Simulation summary

Crystal  Space group  Theory  Result
Ac2MgHfO6  #14  r²SCAN  electric field gradient V_zz at Mg -0.122 ×10²¹ V/m²; electric field gradient asymmetry η at the magnesium nucleus 0.93; Mg quadrupolar coupling magnitude 0.589 MHz; highest Mg NQR frequency 0.158 MHz; electric field gradient V_zz at Ac -23.7 ×10²¹ V/m²; electric field gradient asymmetry η at the actinium nucleus 0.26
Rb2Si4O9  P63/m  r²SCAN  electric field gradient V_zz at Rb 6.99 ×10²¹ V/m²; electric field gradient asymmetry η at the rubidium nucleus 0.00; Rb quadrupolar coupling magnitude 22.6 MHz; highest Rb NQR frequency 11.3 MHz
Cs2AgNbSe4  #70  r²SCAN+rVV10  electric field gradient V_zz at Nb -1.15 ×10²¹ V/m²; electric field gradient asymmetry η at the niobium nucleus 0.02; Nb quadrupolar coupling magnitude 8.89 MHz; highest Nb NQR frequency 1.48 MHz; electric field gradient V_zz at Se 9.45 ×10²¹ V/m²; electric field gradient asymmetry η at the selenium nucleus 0.50
RbAuTe  #51  r²SCAN+rVV10  electric field gradient V_zz at Rb 2.66 ×10²¹ V/m²; electric field gradient asymmetry η at the rubidium nucleus 0.64; Rb quadrupolar coupling magnitude 8.59 MHz; highest Rb NQR frequency 4.58 MHz; electric field gradient V_zz at Te -37.0 ×10²¹ V/m²; electric field gradient asymmetry η at the tellurium nucleus 0.60
NiCrTe3  #148  r²SCAN  electric field gradient V_zz at Ni -0.07 ×10²¹ V/m²; electric field gradient asymmetry η at the nickel nucleus 0.00; Ni quadrupolar coupling magnitude 0.277 MHz; highest Ni NQR frequency 0.138 MHz; electric field gradient V_zz at Cr 0.68 ×10²¹ V/m²; electric field gradient asymmetry η at the chromium nucleus 0.00
RbKV2Cl8  #148  r²SCAN+U+rVV10  electric field gradient V_zz at Rb -2.89 ×10²¹ V/m²; electric field gradient asymmetry η at the rubidium nucleus 0.00; Rb quadrupolar coupling magnitude 9.33 MHz; highest Rb NQR frequency 4.66 MHz; electric field gradient V_zz at K 0.174 ×10²¹ V/m²; electric field gradient asymmetry η at the potassium nucleus 0.00
YZr3Ir2  #26  r²SCAN  electric field gradient V_zz at Y 1.14 ×10²¹ V/m²; electric field gradient asymmetry η at the yttrium nucleus 0.46
Na2MoF6  #136  r²SCAN+U  electric field gradient V_zz at Na 0.65 ×10²¹ V/m²; electric field gradient asymmetry η at the sodium nucleus 0.70; Na quadrupolar coupling magnitude 1.63 MHz; highest Na NQR frequency 0.878 MHz; electric field gradient V_zz at Mo -15.9 ×10²¹ V/m²; electric field gradient asymmetry η at the molybdenum nucleus 0.02
Y6SnBi2Te3  #12  r²SCAN+rVV10  electric field gradient V_zz at Sn 1.43 ×10²¹ V/m²; electric field gradient asymmetry η at the tin nucleus 0.01; electric field gradient V_zz at Bi 3.88 ×10²¹ V/m²; electric field gradient asymmetry η at the bismuth nucleus 0.09; Bi quadrupolar coupling magnitude 39.6 MHz; highest Bi NQR frequency 6.60 MHz
LaNiPt  #187  r²SCAN  electric field gradient V_zz at La -7.84 ×10²¹ V/m²; electric field gradient asymmetry η at the lanthanum nucleus 0.00; La quadrupolar coupling magnitude 39.0 MHz; highest La NQR frequency 8.36 MHz; electric field gradient V_zz at Ni -2.62 ×10²¹ V/m²; electric field gradient asymmetry η at the nickel nucleus 0.00
MnTi2Te4  C2/m  r²SCAN  electric field gradient V_zz at Mn -1.91 ×10²¹ V/m²; electric field gradient asymmetry η at the manganese nucleus 0.59; Mn quadrupolar coupling magnitude 15.3 MHz; highest Mn NQR frequency 4.33 MHz; electric field gradient V_zz at Ti -2.66 ×10²¹ V/m²; electric field gradient asymmetry η at the titanium nucleus 0.06
Cu2ZrTe2Se  #12  r²SCAN  electric field gradient V_zz at Zr 3.50 ×10²¹ V/m²; electric field gradient asymmetry η at the zirconium nucleus 0.99; Zr quadrupolar coupling magnitude 14.9 MHz; highest Zr NQR frequency 3.95 MHz; electric field gradient V_zz at Se 11.1 ×10²¹ V/m²; electric field gradient asymmetry η at the selenium nucleus 0.65